{"formula": "LiPdAl2", "sg": "No. 225", "xc": "PBEsol + Boltzmann transport with electron-phonon scattering", "remark": "the same calculation in r2SCAN missed its lab check on Hall coefficients for a constant mean free path", "ordinary R_H at 295 K (low-field limit, negative if electron-like) [×10⁻¹⁰ m³/C]": 1.77, "Hall mobility limited by electron-phonon scattering at T = 295 K [cm² V⁻¹ s⁻¹]": 31}
{"formula": "gaseous WCpH2⁺", "case": "triplet, cation of: (cyclopentadienyl)dihydridotungsten", "xc": "ωB97M-V//ωB97X-D3(BJ)", "remark": "the singlet is spin-contaminated, so the true gap is probably about twice this", "ΔE_elec(singlet − triplet) [eV]": 0.30}
{"formula": "the reaction cyclo[CCHCH(O)CHCH]* + O* → cyclo[CCCH(O)CHCH]* + OH* on Mo(321)", "xc": "harmonic transition-state theory on RPBE//rev-vdW-DF2", "log10 of the forward reaction rate per site in s⁻¹ at unit coverages and 200 °C": -0.8, "log10 of the forward reaction rate per site in s⁻¹ at unit coverages and 300 °C": 1.7, "log10 of the forward reaction rate per site in s⁻¹ at unit coverages and 400 °C": 3.5, "lg(k_rev/s⁻¹) at 300 °C, site-normalised, unit coverages": -1.6}
{"formula": "silicon (Si)", "sg": "No. 227", "case": "decohesion at a (111) layer of sulfur atoms substituting for silicon, 1 S per 4 primitive in-plane unit cells (planar density 1.95 × 10¹⁴ cm⁻²), electrically neutral cell, fracture plane between layers initially 2.36 Å apart", "xc": "r2SCAN", "cleavage stress σ at an opening of 2.2 Å (unrelaxed) [GPa]": 2.15}
{"formula": "cubic gallium arsenide", "case": "I_As defect, defect charge +2, concentration 1e20 cm⁻³, carrier-phonon scattering not included", "xc": "r2SCAN + T-matrix and Boltzmann transport", "remark": "this method missed its lab check on dopants that give free carriers", "lattice thermal conductivity at room temperature with defect scattering from the mass difference only [W/(m·K)]": 36.5}
{"formula": "amorphous InGaZnO4 quenched at 270 K/ps", "case": "O atom (bonded to 1 In, 1 Ga and 2 Zn; 2.77 Å from the defect) at an O vacancy (charge 0; the missing O was bonded to 1 In and 2 Zn; nearest metals Zn at 1.4 Å, In at 1.7 Å, Zn at 1.8 Å, In at 3.2 Å and Zn at 3.5 Å)", "xc": "LAK on r2SCAN geometries", "remark": "such values missed their lab check; a learned potential made the glass; the structure isn't a minimum in HSE06", "¹⁷O C_Q [MHz]": 2.51}
{"formula": "the gas-phase dissociative electron attachment e⁻ + InMe(tBu) → In(tBu)⁻ + CH3", "xc": "r2SCAN-D4//ωB97X-D3(BJ)", "remark": "not checked against measurements", "thermochemical reaction threshold ΔE(0 K) [eV]": 0.69}
{"formula": "MoC", "sg": "P-6m2", "case": "H trapped at a vacancy of Mo, H next to 1 C", "xc": "PBEsol on rescaled r2SCAN geometries", "remark": "not checked against measurements", "binding energy E_b between the vacancy and the H interstitial (zero-point vibrations omitted, positive if binding is favourable) [eV]": 0.97, "energy released when the vacancy captures an interstitial H atom (positive if exothermic, with r²SCAN zero-point correction) [eV]": 0.99}
{"formula": "amorphous SiO2 surface model (OH coverage = 4.1 nm⁻²)", "case": "band of the torsion of OH bonded to Si (mixed with the rock of CH3 bonded to N; the higher in wavenumber of 2 such; one mode per cell) at the reacting site after the step O-H* + SiMe3(NMe2) → O-SiMe2(NMe2)* + CH4, lateral cell size 1.5 nm²", "xc": "r2SCAN+rVV10", "remark": "not checked against measurements; one small patch, and a learned potential made the glass; noisy force constants; the product may have lower forms", "IR intensity per cell from the dynamic dipole normal to the surface [km/mol]": 5.4}
{"formula": "Ru(0001) (clean)", "case": "band of the Ru-S stretch of S bonded to C and three Ru (mixed with the skeletal bend at Ru bonded to 9 Ru and S; skeletal bend at S bonded to C and three Ru; the higher in wavenumber of 2 such; one mode per cell) at the reacting site after the step EtSH → SEt* + H* (EtSH dissociates at a bond to H), lateral cell size 1.0 nm²", "xc": "r2SCAN+rVV10", "remark": "the product may have lower forms", "bond length averaged over the stretching bonds [Å]": 2.292, "interatomic force constant along the bond axis, from the Cartesian Hessian [eV/Å²]": 7.6, "weight of the assigned motion in the band [%]": 28}
{"formula": "amorphous HfO2 with 6.7 F per nm²", "case": "reaction Hf(acac)2* + 2 F* → Hf vacancy + HfF2(acac)2(g) at a top Hf atom (originally bonded to 5 F and 1 O), 1.19 nm² cell", "xc": "ωB97M-V//r2SCAN+rVV10", "remark": "not checked against measurements; a state may be metastable; crowded by its periodic images; one patch of a glass that a learned potential made; the surface is metastable, as it has a lower form", "desorption energy of the etching product [eV]": 4.51}
{"formula": "*SiHF3 → *SiF3 + *H over Rh(111)", "xc": "RPBE//rev-vdW-DF2", "remark": "it probably has a faster way to split; no saddle was found on the path; the top lies below the separated reactants or products", "barrier along the proposed path, relative to the gas-phase reactant [eV]": 0.12}
{"formula": "Ta(CH3)Cl4(a) + H(a) → TaCl4(a) + CH4(a) on Al3Ta(110) (Al-terminated)", "xc": "harmonic transition-state theory on r2SCAN+rVV10//rev-vdW-DF2", "remark": "the same calculation in rev-vdW-DF2 missed its lab check on barriers; a lower minimum lies just before the saddle", "log10 of the forward reaction rate per site in s⁻¹ at unit coverages and 200 °C": 6.3, "log10 of the forward reaction rate per site in s⁻¹ at unit coverages and 300 °C": 7.4, "log10 of the forward reaction rate per site in s⁻¹ at unit coverages and 400 °C": 8.1}
{"formula": "3C-silicon carbide", "case": "Ni_C defect, q = +2, Ni displaced from the lattice site on relaxation, similar to a vacancy–interstitial complex", "xc": "PBEsol (partly with r2SCAN force constants) + T-matrix", "remark": "not checked against measurements; the defect's scattering is probably a little low; a weak resonance can come from the cell's size; from a small supercell, whose images affect the defect strongly", "ν_res for phonon scattering [THz]": 3.5}
{"formula": "gas-phase dissociation RhCp(C2H4) → Rh(C2H4) + Cp", "xc": "B2GP-PLYP-D3(BJ)//ωB97X-D3(BJ)", "remark": "not checked against measurements", "BDE at 0 K [eV]": 3.49}
{"formula": "gaseous IrCp(C2Me2)⁻", "case": "doublet, anion of: (2-butyne)(cyclopentadienyl)iridium", "xc": "ωB97X-D3(BJ)", "zero-point energy E_ZP [eV]": 4.572}